crystal; symmetry; case; theory; result
CrIr3; Pm-3m; -; r²SCAN; lowest antisite pair formation energy 0.97 eV
RbTaCl6; R-3; (11-20)-oriented surface; the study of adsorption in HSE06 (starting from r2SCAN+rVV10's structures); energy of adsorption of CO from the Heyd–Scuseria–Ernzerhof (HSE06) functional -0.08 eV
arsenopyrite-type OsAsS; -; -; G0W0 from r2SCAN (with r2SCAN's spin-orbit coupling added); "smallest direct bandgap in single-shot GW (G₀W₀) with spin–orbit effects 1.74 eV; calculated minimum direct gap minus fundamental gap from G0W0 with spin-orbit coupling 0.27 eV"
Gd2TiO5; Pnma; interstitial N; r²SCAN; change in total magnetic moment of the cell on adding one N atom 1 Bohr magnetons